At the HISS level, the (101) surface plane of tetragonal Sn2Pd4La (space group I4/mcm) (14.6 Å film) shows a density of states within about 0.2 eV of the Fermi level of 0.406 states/eV per atom.
According to DFT-r2SCAN, the (110) surface plane of tetragonal Au3Ca2Sr (space group P4/mmm) (5.1 Å film) (remark: doubtful) has a density of states within about 0.2 eV of the Fermi level of 0.754 states/eV per atom.
According to DFT-r2SCAN, the (110) surface plane of L10 NiFe (space group P4/mmm) (7.0 Å film) has a density of states within about 0.2 eV of the Fermi level of 0.927 states/eV per atom, a spin polarisation near the Fermi level of -68.26 % and a largest spin moment on one atom of 3.135 μB.
According to BEEF-vdW, tetragonal Al5ZnCo4 (space group P4/mmm) has a density of states within about 0.2 eV of the Fermi level of 0.518 states/eV per atom.
According to vdW-DF-C09, monoclinic ZnCu3Pt (space group C2/m) has a density of states within about 0.2 eV of the Fermi level of 0.318 states/eV per atom.
At the DFT-HSE06 level, the (11-20) surface plane of trigonal Ni3Ru5 (space group P3m1) (4.0 Å film) shows a density of states within about 0.2 eV of the Fermi level of 0.410 states/eV per atom, a spin polarisation near the Fermi level of 13.86 % and a largest spin moment on one atom of 1.264 μB.
At the DFT (LDA) level, hexagonal GaPd2La (space group P63/mmc) shows a density of states within about 0.2 eV of the Fermi level of 0.532 states/eV per atom.
According to BEEF-vdW, tetragonal SnPt7Sb2 (space group I4/mmm) has a density of states within about 0.2 eV of the Fermi level of 0.254 states/eV per atom.
According to DFT-r2SCAN, a (110) film of LaYRuCu (about 7 Å thick) has a density of states within about 0.2 eV of the Fermi level of 0.684 states/eV per atom.
At the HSE12s level, the (001) surface plane of monoclinic Al2Zn2Au5 (space group C2/m) (5.2 Å film) shows a density of states within about 0.2 eV of the Fermi level of 0.251 states/eV per atom.
At the DFT-PBEsol level, the (110) surface plane of tetragonal Rh4Ir (space group I4/m) (4.2 Å film) shows a density of states within about 0.2 eV of the Fermi level of 2.239 states/eV per atom.
According to DFT-PBEsol, the (11-20) surface plane of hexagonal InSc4C2S (space group P-6m2) (5.0 Å film) has a density of states within about 0.2 eV of the Fermi level of 0.454 states/eV per atom.